Computed values

Within PBEsol+DMFT, AlCoGe [P4/nmm, no. 129] is found to have a largest screened d-shell local moment in the paramagnetic phase of 0.274 μ_B, a largest instantaneous d-shell moment m_inst of 1.353 μ_B and a quasiparticle mass enhancement of 1.464.
Within PBEsol+DMFT, Al2GaV3Zn6 [C2/m, no. 12] (-1.5% biaxial strain in the (001) plane) is found to have a largest screened d-shell local moment in the paramagnetic phase of 0.297 μ_B, a largest instantaneous d-shell moment m_inst of 1.943 μ_B and a quasiparticle mass enhancement of 1.317.
Heusler MnRh2Sn [Fm-3m, no. 225] was studied in PBEsol+DMFT, where its largest screened d-shell local moment in the paramagnetic phase equals 3.992 μ_B and its largest instantaneous d-shell moment m_inst equals 4.084 μ_B.
Within PBEsol+DMFT, Ni10SbSn [C2/m, no. 12] is found to have a largest screened d-shell local moment in the paramagnetic phase of 0.180 μ_B, a largest instantaneous d-shell moment m_inst of 1.011 μ_B and a quasiparticle mass enhancement of 1.772.
Within PBEsol+DMFT, AsBaFe2P [I4mm, no. 107] (-0.75% uniaxial strain along [100]) is found to have a largest screened d-shell local moment in the paramagnetic phase of 0.325 μ_B, a largest instantaneous d-shell moment m_inst of 1.762 μ_B and a quasiparticle mass enhancement of 1.461.
Mg4NbSO4 [I4/m] was studied in PBEsol+DMFT, where its largest screened d-shell local moment in the paramagnetic phase equals 1.670 μ_B and its largest instantaneous d-shell moment m_inst equals 2.143 μ_B.
Within PBEsol+DMFT, Ru2Si [Fm-3m, no. 225] is found to have a largest screened d-shell local moment in the paramagnetic phase of 0.186 μ_B, a largest instantaneous d-shell moment m_inst of 1.509 μ_B and a quasiparticle mass enhancement of 1.263.
Within PBEsol+DMFT, Ni4LiCu [P2/m] is found to have a largest screened d-shell local moment in the paramagnetic phase of 0.293 μ_B, a largest instantaneous d-shell moment m_inst of 1.016 μ_B and a quasiparticle mass enhancement of 2.184.
Zr3Ti3Ga2P [P-62m] was studied in PBEsol+DMFT, where its largest screened d-shell local moment in the paramagnetic phase equals 0.150 μ_B, its largest instantaneous d-shell moment m_inst equals 1.632 μ_B and its quasiparticle mass enhancement equals 1.115.
CoIn2Sc3 [P4/mmm, no. 123] (+2.4% biaxial strain in the (110) plane, other dimensions held) was studied in PBEsol+DMFT, where its largest screened d-shell local moment in the paramagnetic phase equals 0.515 μ_B, its largest instantaneous d-shell moment m_inst equals 1.496 μ_B and its quasiparticle mass enhancement equals 1.328.
NiPdTe4 [P2/m, no. 10] was studied in PBEsol+DMFT, where its largest screened d-shell local moment in the paramagnetic phase equals 0.068 μ_B, its largest instantaneous d-shell moment m_inst equals 1.012 μ_B and its quasiparticle mass enhancement equals 1.091.
CrSe8V3 [P-3m1, no. 164] was studied in PBEsol+DMFT, where its largest screened d-shell local moment in the paramagnetic phase equals 2.824 μ_B and its largest instantaneous d-shell moment m_inst equals 3.149 μ_B.
Within PBEsol+DMFT, fct CoPt is found to have a largest screened d-shell local moment in the paramagnetic phase of 1.404 μ_B, a largest instantaneous d-shell moment m_inst of 1.849 μ_B and a quasiparticle mass enhancement of 3.265.
Within PBEsol+DMFT, CaNb2O5 [Pmmn, no. 59] is found to have a largest screened d-shell local moment in the paramagnetic phase of 0.104 μ_B and a largest instantaneous d-shell moment m_inst of 1.461 μ_B.
Within PBEsol+DMFT, MnP-type NiSi [Pnma] (+0.75% uniaxial strain along [010]) is found to have a largest screened d-shell local moment in the paramagnetic phase of 0.017 μ_B, a largest instantaneous d-shell moment m_inst of 0.973 μ_B and a quasiparticle mass enhancement of 1.109.
Within PBEsol+DMFT, HfZr2TiN4 [Pmm2] is found to have a largest screened d-shell local moment in the paramagnetic phase of 0.154 μ_B, a largest instantaneous d-shell moment m_inst of 1.439 μ_B and a quasiparticle mass enhancement of 1.105.
Y2FeZnC [P4/mmm] was studied in PBEsol+DMFT, where its largest screened d-shell local moment in the paramagnetic phase equals 0.364 μ_B, its largest instantaneous d-shell moment m_inst equals 1.823 μ_B and its quasiparticle mass enhancement equals 1.341.
Within PBEsol+DMFT, Zr2Ta2CoIrSi4 [C222] is found to have a largest screened d-shell local moment in the paramagnetic phase of 0.419 μ_B, a largest instantaneous d-shell moment m_inst of 1.450 μ_B and a quasiparticle mass enhancement of 1.178.
MoSnS4 [I-4] (on the lattice of HfSnS4) was studied in PBEsol+DMFT, where its largest screened d-shell local moment in the paramagnetic phase equals 0.086 μ_B and its largest instantaneous d-shell moment m_inst equals 1.739 μ_B.
AlB2-type chromium diboride (+1.5% biaxial strain in the (11-20) plane) was studied in PBEsol+DMFT, where its largest screened d-shell local moment in the paramagnetic phase equals 1.143 μ_B, its largest instantaneous d-shell moment m_inst equals 2.195 μ_B and its quasiparticle mass enhancement equals 2.807.
Ga3Ir2Ti3 [P-62m, no. 189] was studied in PBEsol+DMFT, where its largest screened d-shell local moment in the paramagnetic phase equals 0.044 μ_B, its largest instantaneous d-shell moment m_inst equals 1.577 μ_B and its quasiparticle mass enhancement equals 1.108.
AlBiLaO6Ru [R3, no. 146] was studied in PBEsol+DMFT, where its largest screened d-shell local moment in the paramagnetic phase equals 0.895 μ_B and its largest instantaneous d-shell moment m_inst equals 1.366 μ_B.
Within PBEsol+DMFT, TiIrCoIn [F-43m] is found to have a largest screened d-shell local moment in the paramagnetic phase of 0.845 μ_B, a largest instantaneous d-shell moment m_inst of 1.566 μ_B and a quasiparticle mass enhancement of 2.553.
Within PBEsol+DMFT, CoIr2Ni [C2/m, no. 12] (+0.75% uniaxial strain along [100]) is found to have a largest screened d-shell local moment in the paramagnetic phase of 0.828 μ_B, a largest instantaneous d-shell moment m_inst of 1.645 μ_B and a quasiparticle mass enhancement of 1.753.